Compound  Case  Method  Remark  A_iso(¹⁷O) [MHz]  Oxygen-17 principal hyperfine parameter A of smallest magnitude [MHz]  Principal value of A(¹⁷O) with the second-largest magnitude [MHz]  Largest-magnitude principal value of the ¹⁷O hyperfine tensor [MHz]
amorphous Ga-Zn oxide (Ga:Zn = 1:1)  O atom (neighbours Zn at 1.97 Å (which has 4 O), Ga at 1.99 Å (3 O), Ga at 2.01 Å (4 O), Zn at 2.11 Å (4 O); 4.8 Å from the defect) at an O vacancy holding one H (charge 0; as H on metal; the missing O was bonded to 2 Ga and 1 Zn; nearest metals Ga at 1.8 Å, Zn at 2.0 Å, Ga at 2.9 Å, Zn at 3.0 Å and Zn at 3.1 Å)  HSE06 on r2SCAN geometries  not checked against measurements; a learned potential made the glass; this form is never the stable one in HSE06  -73.8  -62.4  -62.9  -96.3
a-In-Ga-O (cation ratio In:Ga = 1:5)  O atom (neighbours Ga at 1.81 Å (which has 3 O), Ga at 1.89 Å (4 O), In at 2.12 Å (6 O); 3.2 Å from the defect) at an O vacancy (charge +1; the missing O was bonded to 3 Ga; nearest metals Ga at 1.8 Å, Ga at 2.2 Å, Ga at 2.4 Å, Ga at 3.4 Å and Ga at 3.5 Å)  LAK on r2SCAN geometries  not checked against measurements; a learned potential made the glass; this form is never the stable one in HSE06  -52.3  -37.2  -37.8  -81.7
amorphous In-Ga-Zn oxide (In:Ga:Zn = 4:1:1)  O atom (neighbours In at 2.11 Å (which has 5 O), In at 2.15 Å (5 O), In at 2.19 Å (6 O); 2.65 Å from the defect) at an O vacancy holding one H (charge 0; as H on metal; the missing O was bonded to 3 In and 1 Zn; nearest metals In at 1.9 Å, Ga at 1.9 Å, In at 2.5 Å, In at 3.0 Å and Zn at 3.0 Å)  r2SCAN meta-GGA  not checked against measurements; a learned potential made the glass; the structure isn't a minimum in HSE06; it may ionize in a larger cell; this form is never the stable one in HSE06  -35.0  -21.2  -21.4  -62.2
amorphous 1:1:2 indium-gallium-zinc oxide  O atom (neighbours Ga at 1.81 Å (which has 3 O), Zn at 1.95 Å (4 O), In at 2.03 Å (5 O); 2.79 Å from the defect) at an O vacancy (charge +1; the missing O was bonded to 2 Ga and 1 Zn; nearest metals Ga at 1.9 Å, Zn at 2.6 Å, Ga at 2.9 Å, Zn at 3.1 Å and Zn at 3.2 Å)  LAK on r2SCAN geometries  not checked against measurements; a learned potential made the glass; this form is never the stable one in HSE06  -51.2  -39.9  -40.4  -73.3
a-Ga-Zn-O (cation ratio Ga:Zn = 1:5)  O atom (neighbours Ga at 1.83 Å (which has 3 O), Zn at 1.99 Å (4 O), Zn at 2.06 Å (4 O), Zn at 2.11 Å (4 O); 3.25 Å from the defect) at an O vacancy (charge +1; the missing O was bonded to 1 Ga and 3 Zn; nearest metals Ga at 1.8 Å, Zn at 2.3 Å, Zn at 2.3 Å, Zn at 2.4 Å and Zn at 3.5 Å)  r2SCAN meta-GGA  not checked against measurements; a learned potential made the glass; this form is never the stable one in HSE06  -28.4  -19.8  -20.0  -45.3
a-InGaZnO4  O atom (neighbours Zn at 1.90 Å (which has 3 O), In at 2.05 Å (5 O), In at 2.23 Å (6 O); 2.97 Å from the defect) at an O vacancy (charge +1; the missing O was bonded to 1 Ga and 3 Zn; nearest metals Zn at 1.8 Å, Zn at 1.9 Å, Zn at 2.6 Å, Ga at 3.0 Å and In at 3.4 Å)  r2SCAN meta-GGA  not checked against measurements; a learned potential made the glass; this form is never the stable one in HSE06  -47.7  -31.5  -32.0  -79.7
amorphous 2:3:1 indium-gallium-zinc oxide  O atom (neighbours Ga at 1.84 Å (which has 4 O), Ga at 1.85 Å (4 O), In at 2.16 Å (4 O); 2.43 Å from the defect) at an O vacancy (charge +1; the missing O was bonded to 2 In and 1 Ga; nearest metals In at 2.3 Å, In at 2.4 Å, Ga at 2.9 Å, In at 3.0 Å and Zn at 3.4 Å)  HSE06 on r2SCAN geometries  not checked against measurements; a learned potential made the glass; it may ionize in a larger cell; this form is never the stable one in HSE06  -127  -120  -120  -142
amorphous 1:3:2 indium-gallium-zinc oxide  O atom (neighbours Ga at 1.89 Å (which has 3 O), Ga at 1.91 Å (4 O), In at 2.18 Å (6 O), Zn at 2.45 Å (5 O); 3.21 Å from the defect) at an O vacancy holding one H (charge 0; as H on metal; the missing O was bonded to 3 Ga; nearest metals Ga at 1.9 Å, Ga at 1.9 Å, Ga at 2.0 Å, Ga at 3.3 Å and Ga at 3.3 Å)  HSE06 on r2SCAN geometries  not checked against measurements; a learned potential made the glass; it may ionize in a larger cell; this form is never the stable one in HSE06  -93.0  -82.0  -83.0  -116
a-Ga-Zn-O (cation ratio Ga:Zn = 1:2)  O atom (neighbours Zn at 1.90 Å (which has 3 O), Zn at 1.97 Å (4 O), Zn at 2.01 Å (4 O), Zn at 2.04 Å (3 O); 2.48 Å from the defect) at an O vacancy (charge +1; the missing O was bonded to 4 Zn; nearest metals Zn at 1.7 Å, Zn at 1.7 Å, Zn at 2.2 Å, Zn at 3.2 Å and Zn at 3.3 Å)  LAK on r2SCAN geometries  not checked against measurements; a learned potential made the glass; the structure isn't a minimum in HSE06; this form is never the stable one in HSE06  -38.7  -28.8  -29.1  -58.1
amorphous 1:3:6 indium-gallium-zinc oxide  O atom (neighbours Ga at 1.87 Å (which has 4 O), Zn at 1.98 Å (4 O), Ga at 2.21 Å (4 O), Zn at 2.21 Å (4 O), Zn at 2.49 Å (5 O); 2.88 Å from the defect) at an O vacancy (charge +1; the missing O was bonded to 1 Ga and 2 Zn; nearest metals Zn at 1.8 Å, Ga at 1.8 Å, Ga at 2.8 Å, Zn at 2.9 Å and Zn at 3.4 Å)  r2SCAN meta-GGA  not checked against measurements; a learned potential made the glass; it may ionize in a larger cell; this form is never the stable one in HSE06  -64.6  -58.1  -58.4  -77.4
amorphous In-Ga oxide (In:Ga = 2:1)  O atom (neighbours In at 2.07 Å (which has 6 O), In at 2.20 Å (6 O), In at 2.24 Å (6 O), In at 2.42 Å (5 O); 2.53 Å from the defect) at an O vacancy (charge +1; the missing O was bonded to 2 In and 1 Ga; nearest metals Ga at 1.9 Å, In at 2.0 Å, In at 2.7 Å, In at 3.3 Å and In at 3.5 Å)  LAK on r2SCAN geometries  not checked against measurements; a learned potential made the glass; it may ionize in a larger cell; this form is never the stable one in HSE06  -58.0  -49.2  -49.6  -75.2
a-In-Zn-O (cation ratio In:Zn = 1:3)  O atom (neighbours Zn at 1.90 Å (which has 3 O), Zn at 1.93 Å (4 O), Zn at 2.01 Å (4 O), In at 2.16 Å (6 O); 3.43 Å from the defect) at an O vacancy (charge +1; the missing O was bonded to 1 In and 3 Zn; nearest metals Zn at 2.0 Å, Zn at 2.2 Å, In at 2.4 Å, Zn at 2.8 Å and Zn at 3.4 Å)  r2SCAN meta-GGA  not checked against measurements; a learned potential made the glass; it may ionize in a larger cell; this form is never the stable one in HSE06  -44.9  -35.3  -35.6  -63.7
amorphous 1:2:1 indium-gallium-zinc oxide  O atom (neighbours Zn at 1.97 Å (which has 4 O), Zn at 2.00 Å (4 O), In at 2.14 Å (4 O), In at 2.21 Å (6 O); 3.53 Å from the defect) at an O vacancy holding one H (charge 0; as H on metal; the missing O was bonded to 2 In, 1 Ga and 1 Zn; nearest metals In at 1.7 Å, Zn at 1.9 Å, Ga at 2.5 Å, In at 2.7 Å and Zn at 3.9 Å)  LAK on r2SCAN geometries  not checked against measurements; a learned potential made the glass; this form is never the stable one in HSE06  -27.7  -22.4  -22.4  -38.4
amorphous 5:1:3 indium-gallium-zinc oxide  O atom (neighbours Zn at 1.87 Å (which has 3 O), Zn at 2.01 Å (4 O), In at 2.16 Å (5 O), In at 2.34 Å (6 O); 3.56 Å from the defect) at an O vacancy (charge +1; the missing O was bonded to 2 In, 1 Ga and 1 Zn; nearest metals Ga at 1.8 Å, Zn at 2.0 Å, In at 2.5 Å, In at 3.0 Å and Ga at 3.5 Å)  LAK on r2SCAN geometries  not checked against measurements; a learned potential made the glass; this form is never the stable one in HSE06  -25.9  -14.5  -15.0  -48.3
a-Ga-Zn-O (cation ratio Ga:Zn = 2:1)  O atom (neighbours Ga at 1.82 Å (which has 4 O), Ga at 1.84 Å (3 O), Zn at 2.03 Å (4 O); 3.14 Å from the defect) at an O vacancy holding one H (charge 0; as H on metal; the missing O was bonded to 3 Ga; nearest metals Ga at 1.6 Å, Ga at 1.9 Å, Ga at 2.1 Å, Ga at 3.6 Å and Ga at 3.6 Å)  r2SCAN meta-GGA  not checked against measurements; a learned potential made the glass; this form is never the stable one in HSE06  -29.0  -19.1  -19.5  -48.3
a-Ga-Zn-O (cation ratio Ga:Zn = 5:1)  O atom (neighbours Ga at 1.89 Å (which has 4 O), Ga at 1.90 Å (4 O), Ga at 2.10 Å (4 O); 3.03 Å from the defect) at an O vacancy (charge +1; the missing O was bonded to 3 Ga; nearest metals Ga at 1.5 Å, Ga at 1.9 Å, Ga at 2.2 Å, Ga at 3.2 Å and Ga at 3.6 Å)  HSE06 on r2SCAN geometries  not checked against measurements; a learned potential made the glass; this form is never the stable one in HSE06  -81.0  -70.0  -70.0  -104
a-In-Ga-O (cation ratio In:Ga = 1:1)  O atom (neighbours Ga at 1.94 Å (which has 4 O), Ga at 2.04 Å (5 O), In at 2.05 Å (3 O); 3.24 Å from the defect) at an O vacancy holding one H (charge 0; as H on metal; the missing O was bonded to 3 Ga; nearest metals Ga at 1.8 Å, In at 2.0 Å, Ga at 2.7 Å, Ga at 3.3 Å and Ga at 3.4 Å)  HSE06 on r2SCAN geometries  not checked against measurements; a learned potential made the glass; this form is never the stable one in HSE06  -18.3  -8.1  -8.6  -38.2
amorphous 4:2:3 indium-gallium-zinc oxide  O atom (neighbours Ga at 1.85 Å (which has 3 O), Zn at 2.03 Å (5 O), Zn at 2.07 Å (4 O), Zn at 2.22 Å (5 O); 3.2 Å from the defect) at an O vacancy (charge +1; the missing O was bonded to 1 In, 1 Ga and 2 Zn; nearest metals Ga at 1.9 Å, Zn at 2.2 Å, Zn at 2.2 Å, In at 2.9 Å and Ga at 3.2 Å)  HSE06 on r2SCAN geometries  not checked against measurements; a learned potential made the glass; this form is never the stable one in HSE06  -35.3  -19.5  -19.8  -66.8
amorphous 2:1:2 indium-gallium-zinc oxide  O atom (neighbours Ga at 1.86 Å (which has 4 O), Zn at 2.04 Å (4 O), In at 2.21 Å (5 O), In at 2.61 Å (4 O); 4.44 Å from the defect) at an O vacancy holding one H (charge 0; as H on metal; the missing O was bonded to 1 In, 1 Ga and 1 Zn; nearest metals Ga at 1.8 Å, Zn at 1.9 Å, In at 2.7 Å, Zn at 3.0 Å and Zn at 3.3 Å)  r2SCAN meta-GGA  not checked against measurements; a learned potential made the glass; it may ionize in a larger cell; this form is never the stable one in HSE06  -111  -104  -105  -126
amorphous 1:4:1 indium-gallium-zinc oxide  O atom (neighbours Ga at 1.91 Å (which has 4 O), Zn at 1.99 Å (5 O), Ga at 2.02 Å (5 O), Zn at 2.14 Å (4 O); 2.33 Å from the defect) at an O vacancy holding two H (charge +1; as two H on metals; the missing O was bonded to 3 Ga and 1 Zn; nearest metals Ga at 1.8 Å, Ga at 2.0 Å, Ga at 2.4 Å, Zn at 2.5 Å and Ga at 3.5 Å)  HSE06 on r2SCAN geometries  a learned potential made the glass; the structure isn't a minimum in HSE06; this form is never the stable one in HSE06  -51.6  -31.7  -31.9  -91.1
amorphous In-Ga-Zn oxide (In:Ga:Zn = 2:1:3)  O atom (neighbours Zn at 1.96 Å (which has 3 O), Zn at 1.97 Å (4 O), In at 2.20 Å (4 O); 2.6 Å from the defect) at an O vacancy (charge +1; the missing O was bonded to 1 In and 2 Zn; nearest metals Zn at 1.6 Å, In at 2.0 Å, Zn at 2.5 Å, Zn at 3.3 Å and Zn at 3.4 Å)  HSE06 on r2SCAN geometries  not checked against measurements; a learned potential made the glass; the structure isn't a minimum in HSE06; it may ionize in a larger cell; this form is never the stable one in HSE06  -123  -99.0  -100  -168